{"compound": "β-Si3N4", "space_group": "P63/m", "system": "interstitial Pt, charge -2", "method": "r2SCAN", "remark": "such values missed their lab check; the frozen core may make Si's shifts 10 to 20% too large", "initial-state Si 2p binding-energy shift from the perfect crystal (mean over 3 atoms 2.5 Å from the defect's centre) [eV]": -0.93, "initial-state Si 2p binding-energy shift from the perfect crystal (mean over 3 atoms 3.1 Å from the defect's centre) [eV]": -0.84}
{"compound": "4H-SiC", "system": "As_Si–N_i pair, 4H phase, q = 0, Si lattice site with 4 Si–C distances of 1.89–1.90 Å", "method": "r2SCAN", "remark": "such values missed their lab check", "initial-state Si 2p binding-energy shift from the perfect crystal (one atom 2.8 Å from the defect's centre) [eV]": -0.09, "initial-state C 1s binding-energy shift from the perfect crystal (one atom 2.8 Å from the defect's centre) [eV]": 0.62, "initial-state C 1s binding-energy shift from the perfect crystal (one atom 3.0 Å from the defect's centre) [eV]": -0.45, "initial-state C 1s binding-energy shift from the perfect crystal (one atom 3.1 Å from the defect's centre) [eV]": -0.68, "initial-state C 1s binding-energy shift from the perfect crystal (one atom 3.2 Å from the defect's centre) [eV]": 0.14, "initial-state C 1s binding-energy shift from the perfect crystal (one atom 3.4 Å from the defect's centre) [eV]": -0.36}
{"compound": "diamond cubic Si", "space_group": "Fd-3m", "system": "Zn_i center, net charge +2 e", "method": "r2SCAN", "remark": "such values missed their lab check; one k-point can split like atoms by about 0.3 eV; the frozen core may make Si's shifts 10 to 20% too large", "initial-state Si 2p binding-energy shift from the perfect crystal (mean over 4 atoms 2.5 Å from the defect's centre) [eV]": 1.05, "initial-state Si 2p binding-energy shift from the perfect crystal (mean over 6 atoms 2.8 Å from the defect's centre) [eV]": 0.91, "initial-state Si 2p binding-energy shift from the perfect crystal (mean over 5 atoms 4.5 Å from the defect's centre) [eV]": 0.53}
{"compound": "low quartz (SiO2)", "system": "B_Si–Li_i pair, net charge 0 e", "method": "r2SCAN", "remark": "such values missed their lab check", "initial-state Si 2p binding-energy shift from the perfect crystal (mean over 2 atoms 3.6 Å from the defect's centre, the higher in value of 2 sorts there) [eV]": 0.29, "initial-state Si 2p binding-energy shift from the perfect crystal (one atom 3.9 Å from the defect's centre) [eV]": 0.60, "initial-state O 1s binding-energy shift from the perfect crystal (one atom 5.0 Å from the defect's centre) [eV]": 0.38}